{"compound": "Cu4OS", "space_group": "P-43m, #215", "method": "PBEsol", "remark": "without LO-TO splitting", "highest phonon wavenumber at q = 0 (without LO–TO splitting) [1/cm]": 603}